{"formula": "trigonal Co4Fe3Ge2", "sg": "P-3m1", "xc": "PET-OMat-S (machine-learned potential)", "remark": "without LO-TO splitting", "highest-frequency Γ mode without LO–TO splitting [cm⁻¹]": 250}